Computed values

Formula; Symmetry; Theory; Hole conductivity effective mass (directional harmonic mean) [mₑ]
Li2MgZrSe3S; Pm; HSE06; 0.567